Relaxed structures from a DFT study of the aqueous cleavage of the Si-O bond of SiF3-OTi(OH)3 (a cluster model of a silicate of Ti) by OH⁻; 3 further explicit waters

They can include metastable forms and fragments. Learned potentials proposed many of the starting structures.

The reactants' complex (3 F, 10 H, 8 O, 1 Si and 1 Ti atoms, charge -1, singlet), relaxed in B3LYP-D4 in a continuum of water:
23
pbc="F F F"
O 0.064 -1.279 -2.012
Ti -0.902 0.248 -1.665
O 0.104 1.41 -0.955
O -1.668 0.872 -3.242
O -2.291 -0.201 -0.409
Si -2.802 -0.468 1.043
F -4.348 -0.855 1.096
F -2.052 -1.67 1.782
F -2.653 0.778 2.029
O 2.362 -1.562 -0.512
O 0.483 1.262 1.73
O 1.039 -1.405 1.938
O 2.808 1.15 -0.997
H 0.914 -1.441 -1.528
H 0.31 1.366 0.758
H -1.57 1.788 -3.543
H 2.642 -0.626 -0.641
H 0.8 -0.444 1.914
H -0.332 1.551 2.166
H 1.923 -1.562 0.372
H 0.187 -1.867 1.898
H 1.83 1.314 -0.988
H 3.152 1.64 -0.234

The products' complex (3 F, 10 H, 8 O, 1 Si and 1 Ti atoms, charge -1, singlet), relaxed in B3LYP-D4 in a continuum of water:
23
pbc="F F F"
O -1.533 0.232 -1.767
Ti -2.305 -0.559 -0.273
O -2.109 0.623 1.058
O -4.063 -0.982 -0.563
O -1.433 -2.098 0.072
Si 1.995 1.375 -0.496
F 0.595 2.327 -0.349
F 3.438 0.467 -0.629
F 2.738 2.618 -1.28
O 2.088 1.312 1.182
O -0.088 0.89 2.757
O 1.205 0.219 -1.399
O 1.204 -2.305 -0.408
H -1.73 -0.097 -2.659
H 2.848 0.808 1.508
H -4.8 -0.391 -0.336
H 0.717 1.038 2.197
H -1.359 0.702 1.72
H 0.084 0.061 3.23
H 0.238 0.351 -1.541
H 1.422 -2.943 -1.104
H 1.302 -1.413 -0.829
H -0.457 -2.236 -0.089

An intermediate (3 F, 10 H, 8 O, 1 Si and 1 Ti atoms, charge -1, singlet), relaxed in B3LYP-D4 in a continuum of water:
23
pbc="F F F"
O -0.103 -1.702 -1.057
Ti 1.432 -0.713 -0.929
O 2.938 -1.75 -0.807
O 1.565 0.334 -2.399
O 1.219 0.302 0.543
Si 0.224 1.148 1.554
F 0.926 1.939 2.804
F 0.04 -0.231 2.597
F 0.359 2.571 0.61
O -1.434 1.2 1.326
O -2.073 0.384 -1.326
O -0.249 2.344 -2.117
O -0.969 -2.493 1.4
H -0.442 -2.089 -0.204
H 3.074 -2.44 -0.139
H 0.965 1.13 -2.422
H 0.009 2.585 -1.205
H -1.479 -0.397 -1.35
H -1.985 0.699 -0.401
H -0.581 -1.755 1.918
H -0.977 1.694 -1.97
H -1.918 0.532 1.835
H -0.541 -3.293 1.741

An intermediate (3 F, 10 H, 8 O, 1 Si and 1 Ti atoms, charge -1, singlet), relaxed in B3LYP-D4 in a continuum of water:
23
pbc="F F F"
O 0.21 2.191 1.478
Ti -1 0.849 1.409
O -0.439 -0.644 2.602
O -2.665 1.47 1.877
O -0.961 0.115 -0.126
Si -0.491 -0.688 -1.688
F -1.982 -0.142 -2.35
F -1.276 -2.118 -1.172
F -0.108 -1.412 -3.2
O 0.325 0.811 -2.158
O 1.946 2.151 -0.56
O 0.988 -1.333 -0.938
O 0.881 -2.377 1.411
H 0.901 2.254 0.757
H -0.108 -0.478 3.501
H -3.481 1.232 1.409
H 0.645 0.76 -3.069
H 1.355 1.658 -1.206
H 2.114 3.013 -0.969
H 1.703 -0.683 -0.962
H 0.921 -1.99 0.463
H 0.129 -1.424 2.15
H 0.394 -3.213 1.339

An intermediate (3 F, 10 H, 8 O, 1 Si and 1 Ti atoms, charge -1, singlet), relaxed in B3LYP-D4 in a continuum of water:
23
pbc="F F F"
O -0.433 0.552 -1.607
Ti 0.619 -1.005 -0.516
O 1.651 0.832 0.178
O -0.121 -2.295 -1.651
O -0.54 -0.774 0.746
Si -1.556 0.352 1.726
F -2.517 1.392 2.7
F -2.904 -0.697 1.518
F -1.101 -0.528 3.124
O -0.15 1.421 1.899
O 2.103 -0.649 -2.184
O 1.95 -2.011 0.334
O -2.038 1.242 0.247
H 0.102 1.302 -1.908
H -1.112 0.918 -0.928
H 2.479 0.63 0.64
H -0.407 2.352 1.93
H 1 1.165 0.894
H 1.729 -0.711 -3.078
H 2.568 0.204 -2.155
H -1.084 -2.39 -1.692
H 2.702 -2.313 -0.198
H -2.939 1.01 -0.017

An intermediate (3 F, 10 H, 8 O, 1 Si and 1 Ti atoms, charge -1, singlet), relaxed in B3LYP-D4 in a continuum of water:
23
pbc="F F F"
O 0.017 1.46 -2.168
Ti 1.219 0.01 -1.262
O 2.328 0.972 -0.511
O 1.91 -0.614 -2.874
O -0.527 -0.328 -0.283
Si -1.615 0.663 0.829
F -0.247 1.572 1.27
F -2.921 -0.344 0.352
F -2.649 1.646 1.769
O -1.278 -0.418 2.181
O 0.954 -1.822 2.161
O 1.648 -1.851 -0.35
O -1.901 1.725 -0.582
H 0.434 2.295 -2.433
H -0.8 1.678 -1.553
H 2.807 -0.379 -3.155
H -2.006 -1.036 2.33
H -0.922 -1.193 -0.47
H 1.592 -1.335 2.703
H 0.112 -1.268 2.177
H 1.43 -1.872 0.641
H 2.552 -2.187 -0.455
H -2.137 2.625 -0.317

An intermediate (3 F, 10 H, 8 O, 1 Si and 1 Ti atoms, charge -1, singlet), relaxed in B3LYP-D4 in a continuum of water:
23
pbc="F F F"
O 0.402 -0.866 -1.76
Ti 0.326 -1.626 0.299
O -1.093 -2.682 -0.219
O 0.249 -1.919 2.126
O -0.865 0.064 0.544
Si -1.024 1.858 0.137
F -1.246 3.512 -0.23
F -1.508 2.147 1.761
F -2.656 1.527 -0.266
O -0.512 1.499 -1.513
O 1.714 -2.79 -0.073
O 1.83 -0.118 0.453
O 0.672 2.117 0.599
H 0.032 0.088 -1.754
H -1.525 -2.643 -1.086
H -0.343 -1.378 2.672
H 0.08 2.176 -1.87
H 2.649 -2.541 -0.019
H -0.114 -1.363 -2.413
H -1.729 -0.248 0.852
H 1.433 0.833 0.519
H 2.483 -0.105 -0.263
H 0.745 2.459 1.502

An intermediate (3 F, 10 H, 8 O, 1 Si and 1 Ti atoms, charge -1, singlet), relaxed in B3LYP-D4 in a continuum of water:
23
pbc="F F F"
O -0.144 2.016 1.686
Ti -1.19 0.545 1.442
O -0.608 -0.861 2.545
O -2.936 1 1.842
O -1.009 -0.025 -0.186
Si -0.447 -0.621 -1.73
F -0.726 -2.216 -1.223
F -1.976 -0.491 -2.433
F 0.229 -1.223 -3.175
O 0.082 0.988 -2.144
O 1.325 2.675 -0.489
O 1.329 -0.899 -0.922
O 1.385 -2.211 1.345
H 0.453 2.302 0.942
H -0.551 -0.739 3.506
H -3.693 0.7 1.315
H 0.45 1.029 -3.037
H 0.889 2.048 -1.134
H 2.248 2.386 -0.438
H 1.781 -0.059 -0.741
H 1.343 -1.426 -0.059
H 0.649 -1.784 1.86
H 1.116 -3.135 1.228

An intermediate (3 F, 10 H, 8 O, 1 Si and 1 Ti atoms, charge -1, singlet), relaxed in B3LYP-D4 in a continuum of water:
23
pbc="F F F"
O -0.34 0.62 -1.546
Ti 0.484 -0.881 -0.573
O 1.679 0.885 0.246
O -0.404 -2.248 -1.503
O -0.6 -0.727 0.814
Si -1.569 0.33 1.807
F -1.232 -0.516 3.23
F -2.952 -0.621 1.496
F -2.564 1.446 2.63
O -0.21 1.42 1.946
O 1.975 -0.623 -2.321
O 1.924 -1.893 0.121
O -2.079 1.313 0.175
H 0.232 1.354 -1.812
H -1.413 1.102 -0.586
H 2.456 0.588 0.742
H -0.445 2.292 2.291
H 1.026 1.215 0.942
H 2.512 -1.407 -2.518
H 1.571 -0.364 -3.164
H 0.053 -2.67 -2.247
H 2.848 -1.648 -0.028
H -2.952 1.034 -0.143

An intermediate (3 F, 10 H, 8 O, 1 Si and 1 Ti atoms, charge -1, singlet), relaxed in B3LYP-D4 in a continuum of water:
23
pbc="F F F"
O 0.114 1.517 -2.113
Ti 1.211 0.105 -1.301
O 2.38 0.932 -0.47
O 1.958 -0.584 -2.882
O -0.536 -0.315 -0.266
Si -1.612 0.601 0.848
F -0.306 1.605 1.205
F -2.905 -0.379 0.344
F -2.683 1.635 1.655
O -1.269 -0.396 2.224
O 1.008 -1.81 2.157
O 1.563 -1.864 -0.431
O -1.947 1.705 -0.687
H 0.562 2.35 -2.323
H -1.124 1.723 -1.326
H 2.917 -0.555 -3.012
H -1.988 -1.007 2.437
H -0.87 -1.209 -0.431
H 1.668 -1.304 2.655
H 0.172 -1.264 2.202
H 1.407 -1.881 0.562
H 2.449 -2.226 -0.587
H -2.17 2.622 -0.461

An intermediate (3 F, 10 H, 8 O, 1 Si and 1 Ti atoms, charge -1, singlet), relaxed in B3LYP-D4 in a continuum of water:
23
pbc="F F F"
O -0.479 2.285 -1.329
Ti 0.704 1.647 0.138
O -0.034 2.842 1.4
O 2.212 2.168 -0.302
O 0.493 -0.201 -0.787
Si -1.071 -1.077 -0.773
F -0.641 -1.898 -2.193
F -2.612 -1.763 -0.767
F -1.489 0.028 0.467
O -0.439 -2.278 0.294
O 1.929 -2.049 1.411
O 1.299 0.471 1.843
O -1.781 0.271 -1.935
H -1.006 3.071 -1.124
H -1.288 1.193 -1.757
H 0.524 3.534 1.782
H 1.038 -2.246 0.999
H 1.115 -0.456 -1.482
H -1.041 -3.015 0.456
H 1.968 -2.581 2.219
H 1.575 -0.488 1.721
H 0.682 0.49 2.591
H -1.66 0.05 -2.872

An intermediate (3 F, 10 H, 8 O, 1 Si and 1 Ti atoms, charge -1, singlet), relaxed in B3LYP-D4 in a continuum of water:
23
pbc="F F F"
O 0.778 2.382 0.107
Ti 0.62 0.43 1.257
O 1.527 -0.408 -0.999
O 0.606 -1.385 1.75
O -0.968 0.33 0.293
Si -1.735 0.268 -1.155
F -1.065 1.781 -1.681
F -3.218 0.954 -1.304
F -2.535 -1.219 -0.782
O -0.942 -0.455 -2.446
O 2.449 0.711 1.477
O 0.053 1.257 2.799
O -0.916 -3.184 0.343
H -1.545 -2.57 -0.08
H 0.814 -0.471 -1.669
H 1.389 -1.74 2.198
H 3.093 0.915 0.784
H 1.654 2.599 -0.247
H 2.152 0.239 -1.36
H -0.336 -2.584 0.869
H -0.88 1.21 3.064
H -1.156 -1.393 -2.558
H 0.164 2.332 -0.661

An intermediate (3 F, 10 H, 8 O, 1 Si and 1 Ti atoms, charge -1, singlet), relaxed in B3LYP-D4 in a continuum of water:
23
pbc="F F F"
O -0.566 1.951 1.364
Ti -0.535 0.308 1.662
O -2.184 -0.357 1.035
O -0.216 -0.038 3.457
O 0.867 -0.391 0.471
Si 1.088 -2.144 0.12
F 0.239 -2.369 1.524
F 1.359 -3.797 0.038
F 2.708 -1.886 0.115
O 0.283 -2.107 -1.309
O -1.584 -0.139 -1.721
O 1.936 1.29 -1.245
O -0.524 2.444 -1.305
H 2.143 0.835 -2.076
H -2.433 -1.262 1.285
H -0.094 0.667 4.111
H -1.951 -0.25 -0.816
H -0.284 -1.318 -1.499
H -1.247 0.783 -1.717
H 1.117 1.812 -1.429
H -0.826 3.324 -1.576
H -0.609 2.404 -0.317
H 1.314 0.24 -0.175

An intermediate (3 F, 10 H, 8 O, 1 Si and 1 Ti atoms, charge -1, singlet), relaxed in B3LYP-D4 in a continuum of water:
23
pbc="F F F"
O -1.561 1.913 0.526
Ti 0.477 1.295 1.001
O 1.945 0.052 1.069
O 0.585 2.123 2.43
O -0.047 0.005 -1.153
Si -1.229 -1.13 -1.446
F -1.878 -1.308 -2.94
F -0.104 -2.35 -1.813
F -2.426 0.074 -1.136
O -1.831 -1.982 -0.133
O 2.615 -0.568 -1.413
O -0.778 -0.372 1.873
O 1.14 2.509 -0.292
H -1.228 -0.996 1.254
H 2.517 0.055 1.849
H -2.006 1.305 -0.113
H -1.416 -2.848 -0.004
H 0.87 -0.286 -1.382
H 2.812 -1.512 -1.503
H 2.541 -0.405 -0.432
H -2.144 1.958 1.301
H -0.233 -0.933 2.446
H 1.378 3.397 0.011

The products' complex (3 F, 10 H, 8 O, 1 Si and 1 Ti atoms, charge -1, singlet), relaxed in B3LYP-D4 in a continuum of water:
23
pbc="F F F"
O 0.126 -3.56 -0.077
Ti 0.909 -1.912 0.303
O 0.742 -1.122 -1.358
O 2.723 -2.36 0.221
O 0.774 -2.025 2.169
Si -1.082 2.385 -1.06
F -1.219 3.435 -2.31
F -2.073 3.399 -0.112
F -0.091 1.395 -2.034
O -2.167 1.114 -0.935
O -1.221 -0.979 0.587
O 1.58 0.331 0.875
O 0.195 2.539 0.011
H 1.066 1.105 0.538
H 0.439 -0.222 -1.585
H 3.165 -2.316 -0.641
H -2.976 1.339 -0.45
H 0.433 -1.35 2.773
H -1.415 -0.671 1.485
H -1.536 -0.262 -0.013
H 1.629 0.456 1.834
H -0.003 -3.811 -1.005
H 0.001 3.093 0.782

The reactants' complex (3 F, 10 H, 8 O, 1 Si and 1 Ti atoms, charge -1, singlet), relaxed in B3LYP-D4 in a continuum of water:
23
pbc="F F F"
O 1.374 -2.458 -1.024
Ti 0.534 -1.105 -0.552
O -0.683 0.98 0.4
O -1.402 1.909 -2.099
O 2.061 0.171 -0.16
Si 2.338 1.664 0.184
F 1.587 2.746 -0.726
F 2.004 2.094 1.692
F 3.887 2.055 0.024
O -1.252 -1.808 -0.184
O 0.771 -1.388 1.687
O 0.107 -0.256 -2.23
O -1.85 -1.597 2.385
H -2.303 1.693 -2.38
H -1.431 0.68 0.936
H -0.861 1.092 -2.297
H -1.384 -2.73 -0.452
H 1.32 -0.718 2.12
H -0.1 -1.387 2.157
H 0.496 -0.61 -3.042
H -1.083 1.415 -0.389
H -2.336 -0.778 2.564
H -1.797 -1.666 1.388
